alpha-Al2O3 (space group R-3c), Ga on Al's site next to Y on Al's site, charge -1, spin 1/2, about C1 symmetry, nucleus: Ga with 4 O at 1.88 to 2.23 Å, part of the defect and with the most spin by HSE06 (remark: this charge is never the stable one; the isotropic part lacks core polarization) -> gallium-69 contact hyperfine constant 7188 MHz, Ga-69 dipolar hyperfine constant A_dip (A∥ = A_iso + 2A_dip) 38.5 MHz
gallium arsenide, S–Ga complex (S_As–Ga_As), charge 0, spin 1/2, about C1 symmetry, nucleus: Ga with 3 As at 2.44 to 2.48 Å and 1 Ga at 2.52 Å, 2.52 Å from the atom with the most spin by PBEsol on HSE06 geometries (remark: sensitive to the k-mesh; the isotropic part lacks core polarization) -> gallium-69 contact hyperfine constant 357 MHz, Ga-69 dipolar hyperfine constant A_dip (A∥ = A_iso + 2A_dip) 45.9 MHz
gallium nitride, vacancy–Sn complex (V_Ga–Sn_Ga), charge 0, spin 1, about Cs symmetry, nucleus: Ga with 4 N at 1.88 to 1.97 Å, 3.86 Å from the atom with the most spin by r²SCAN on HSE06 geometries (remark: the isotropic part lacks core polarization; in a test radical the isotropic part was over 25% off the all-electron value) -> gallium-69 contact hyperfine constant -10.1 MHz, Ga-69 dipolar hyperfine constant A_dip (A∥ = A_iso + 2A_dip) 0.16 MHz
monoclinic gallium oxide, Sb substituting for Ga, charge +1, spin 1/2, on the Ga site with 6 O at a mean 2.00 Å, about Cs symmetry, nucleus: Ga with 4 O at 1.82 to 1.85 Å, 3.42 Å from the atom with the most spin, mean of 2 alike by PBEsol on HSE06 geometries (remark: this charge is never the stable one; the isotropic part lacks core polarization) -> gallium-69 contact hyperfine constant 88.4 MHz, Ga-69 dipolar hyperfine constant A_dip (A∥ = A_iso + 2A_dip) 2.16 MHz
gallium phosphide, vacancy–Te complex (V_Ga–Te_P), charge +1, spin 3/2, about C3v symmetry, nucleus: Ga with 4 P at 2.35 to 2.36 Å, 2.35 Å from the atom with the most spin, mean of 6 alike by PBEsol on HSE06 geometries (remark: the ground state is unsure; not a gapped ground state in this method; the isotropic part lacks core polarization) -> gallium-69 contact hyperfine constant -13.8 MHz, Ga-69 dipolar hyperfine constant A_dip (A∥ = A_iso + 2A_dip) 1.10 MHz
4H-silicon carbide, Ga–Cl complex (Ga_Si–Cl_C), 4H polytype, charge -1, spin 1/2, on the hexagonal site of C and the hexagonal site of Si, about C1 symmetry, nucleus: Ga with 3 C at 1.93 to 1.94 Å and 1 Cl at 2.32 Å, part of the defect, 3.83 Å from the atom with the most spin by DD-PBE0 on HSE06 geometries (remark: the isotropic part lacks core polarization) -> gallium-69 contact hyperfine constant -0.43 MHz, Ga-69 dipolar hyperfine constant A_dip (A∥ = A_iso + 2A_dip) 0.06 MHz